{"formula": "half-Heusler ErNiBi", "xc": "DFT-r2SCAN", "bulk modulus [GPa]": 86}
{"formula": "orthorhombic Zr₃Bi₂Sn", "sg": "Cmcm", "xc": "DFT-r2SCAN", "bulk modulus [GPa]": 88}
{"formula": "orthorhombic Pt₃Co₃Al₂", "sg": "Pmmm", "xc": "EAM (force field)", "remark": "doubtful: it relaxed to a cell whose proportions differ from the given one's by over 8%", "bulk modulus [GPa]": 198}
{"formula": "tetragonal CuNb₂Sb₃", "sg": "P4̄m2", "xc": "PET-OMAD-S (machine-learned potential)", "bulk modulus [GPa]": 126}
{"formula": "Na2PdNiH6", "sg": "P-3m1", "xc": "DFT-PBEsol", "bulk modulus [GPa]": 38}
{"formula": "rhombohedral KScTe₂", "sg": "R3̄m", "xc": "PET-OMat-S (machine-learned potential)", "bulk modulus [GPa]": 30}
{"formula": "trigonal AlB₂NSb₂", "sg": "P3m1", "xc": "DFT-r2SCAN", "bulk modulus [GPa]": 113}
{"formula": "rhombohedral Ti₃V₃Ir₂", "sg": "R32", "xc": "MACE-MPA-0 (machine-learned potential)", "bulk modulus [GPa]": 172}
{"formula": "tetragonal Mo₈Co", "sg": "I4/mmm", "xc": "DFT-r2SCAN", "bulk modulus [GPa]": 258}
{"formula": "orthorhombic Zr₂Rh₄CoNi", "sg": "Cmmm", "xc": "MACE-MPA-0 (machine-learned potential)", "bulk modulus [GPa]": 188}
{"formula": "cubic VAu₃", "sg": "Pm3̄m", "xc": "vdW-DF-C09", "bulk modulus [GPa]": 166}
{"formula": "orthorhombic HfMo₅", "sg": "Cmmm", "case": "in the unit cell of TiMo₅", "xc": "DFT-PBEsol", "bulk modulus [GPa]": 292}
{"formula": "monoclinic ScMgAg₂Au₃", "sg": "C2", "xc": "DFT-PBEsol", "bulk modulus [GPa]": 116}
{"formula": "tetragonal TaNi₄Al₅", "sg": "P4/mmm", "xc": "MACE-MPA-0 (machine-learned potential)", "bulk modulus [GPa]": 174}
{"formula": "tetragonal VHg₅Ag₂", "sg": "I4/mmm", "xc": "DFT-PBEsol", "bulk modulus [GPa]": 89}
{"formula": "Ca6SiGeO2", "sg": "P4/mmm", "xc": "BEEF-vdW", "bulk modulus [GPa]": 56}
{"formula": "rhombohedral ordered Mg₀.₂Cd₀.₈Te", "sg": "R3m", "xc": "SevenNet-l3i5+D3(BJ) (machine-learned potential)", "bulk modulus [GPa]": 39}
{"formula": "rhombohedral ZrSe₂", "sg": "R3̄m", "case": "in the unit cell of SnSe₂", "xc": "rev-vdW-DF2", "bulk modulus [GPa]": 27}
{"formula": "orthorhombic NiCuAl₃", "sg": "Imm2", "xc": "PET-OMat-S (machine-learned potential)", "remark": "doubtful: it relaxed to a cell whose proportions differ from the given one's by over 8%", "bulk modulus [GPa]": 121}
{"formula": "orthorhombic NdNi₄Sn", "sg": "Cmmm", "xc": "SevenNet-l3i5 (machine-learned potential)", "bulk modulus [GPa]": 128}
{"formula": "cubic CsHgCl₃", "sg": "Pm3̄m", "case": "in the unit cell of CsPbCl₃", "xc": "DFT-r2SCAN", "bulk modulus [GPa]": 11}
{"formula": "monoclinic Ag₂AuGa₄", "sg": "C2/m", "xc": "DFT-r2SCAN", "bulk modulus [GPa]": 69}
{"formula": "cubic LiCu₃", "sg": "Pm3̄m", "xc": "SevenNet-l3i5 (machine-learned potential)", "bulk modulus [GPa]": 104}
{"formula": "hexagonal Ti₄GaC₂O", "sg": "P6̄m2", "xc": "MACE-MPA-0 (machine-learned potential)", "bulk modulus [GPa]": 152}